Simulation summary

SCAN predicts that H2Pb2Se2BrCl in Cm, #8 (remark: doubtful: it includes the strain energy of another functional's geometry) has an alloy formation enthalpy from the C2/m parent compounds HPbSeBr and HPbSeCl of 0.189 meV/atom.